| Formula | System | Method | Remark | Result |
|---|---|---|---|---|
| uncovered (111) face of iridium | C atom (in CH3; bonded to 3 H, and to 2 Ir of the surface; one of 2 alike) of reacted SiMe3(NHSiMe3) (split into C4H13NSi2 (on Ir) and 2 × CH3 (on Ir)), surface coverage 0.98 nm⁻² | RPBE ΔSCF on r2SCAN+rVV10 geometries | not checked against measurements; other products may be lower | core-level C 1s binding-energy shift (relative to C bonded to 3 H and Si in gaseous SiMe3(NHSiMe3), after adding the adsorbate-free surface's work function) 0.30 eV |
| HfS₂(P-3m1):As_S 5.56%, 1.7×10²¹ cm⁻³ | non-SOC calculation, bulk layered phase, ordered array of charge-neutral dopants, undoped lattice constants from r2SCAN+rVV10 | HSE06 on r2SCAN+rVV10 geometries | not checked against measurements; the valence band edge is ill-defined | mean energy of the majority-spin As p level in the valence band (above the valence band edge) -0.54 eV; bottom of the majority-spin As p level in the valence band (above the valence band edge) -0.57 eV; top of the majority-spin As p level in the valence band (above the valence band edge) -0.53 eV; filling of the majority-spin As p level in the valence band 100 %; share on As of the majority-spin As p level in the valence band 30 % |
| wurtzite GaN alloyed with Mg and Si at 8.33% and 8.33% of the cation sites, respectively | (0001) layer under equibiaxial strain of 0%, one Ga₄₀Mg₄Si₄N₄₈ special quasi-random cell, domain-wall-free polarity inversion through the h-BN-like layered structure | HSE06 on r2SCAN+rVV10 geometries | not checked against measurements | polarization switching barrier 547.6 meV per formula unit |
| amorphous Ga-Zn oxide (Ga:Zn = 5:1) | Ga atom (bonded to 5 O; 3.13 Å from the defect) at an O vacancy holding one H (charge +1; as H on metal; the missing O was bonded to 3 Ga; nearest metals Ga at 1.9 Å, Ga at 2.0 Å, Ga at 2.3 Å, Ga at 3.4 Å and Ga at 3.4 Å) | HSE06 on r2SCAN geometries | such values missed their lab check; a learned potential made the glass; the sign means little, as η is near 1 | ⁷¹Ga quadrupolar coupling constant C_Q 6.3 MHz |
| a-In–Ga–Zn–O with cation ratio In:Ga:Zn = 3:2:1 | O atom (bonded to 1 Ga and 2 Zn; 3.75 Å from the defect) at an O vacancy holding two H (charge +2; as one H on metal and a hydroxyl; the missing O was bonded to 3 In and 1 Ga; nearest metals In at 2.1 Å, In at 2.2 Å, Ga at 2.4 Å, In at 2.4 Å and Ga at 3.7 Å) | LAK on r2SCAN geometries | such values missed their lab check; a learned potential made the glass | NQCC C_Q for ¹⁷O 5.04 MHz |
| fragmentation of surface-bound SiH₃N(CH₃)₂ into surface-bound N(CH₃)₂ and SiH₃ on silicon-terminated CoSi₂(111) with 16.1 predeposited silicon atoms per square nanometer | cell cross-section 1.12 nm^2 | harmonic transition-state theory on rev-vdW-DF2 | this method missed its lab check on clean surfaces' barriers; may be too fast, as any rise to the separated fragments isn't counted | log10(k1/s⁻¹), forward step, T = 200 °C 8.9; log10(k1/s⁻¹), forward step, T = 300 °C 9.6; log10(k1/s⁻¹), forward step, T = 400 °C 10.0; common logarithm of the reaction probability per molecule striking the surface from the gas at 300 °C -2.7 |
| reaction Si3H8* → SiH3SiH2* + SiH3* on Co/Si-terminated CoSi(100) precovered with 1.9 (EtCp) per nm² | cell cross-section 1.56 nm^2 | optB88-vdW//rev-vdW-DF2 | the same calculation in rev-vdW-DF2 missed its lab check on clean surfaces' barriers; it may split as it lands | activation energy from the adsorbed reactant 0.39 eV |
| AlN (aluminium nitride) | complex of hafnium replacing aluminum and boron replacing aluminum, lowest formation energy configuration for each q | r²SCAN | not checked against measurements | lowest eigenvalue of the elastic dipole tensor in charge state 0 (positive for lattice expansion) -6.9 eV; intermediate eigenvalue of the elastic dipole tensor in charge state 0 (positive for lattice expansion) -0.8 eV; highest principal component of the elastic dipole tensor, P_max (charge state 0, positive for expansion of the host) 3.2 eV |